Simulation summary

## Nb3Rh7 (C2/m)
LDA results
calculated band gap: 0.00 eV

## FrCsMn2Br6 (P-6m2)
Hartree-Fock results
remark: not the ground state; doubtful: it includes the strain energy of another functional's geometry
energy of mixing from FrMnBr3 and CsMnBr3 in the P63/mmc structure: 2.204 meV/atom

## silver nickelate(100) slab (C2/m), 10.4 Å thin film
r2SCAN+rVV10 results
electron affinity: 5.23 eV

## Y2Ni3B6(010) slab (Cmmm), 12.9 Å thin film
LDA results
density of states within about 0.2 eV of the Fermi level: 0.507 states/eV per atom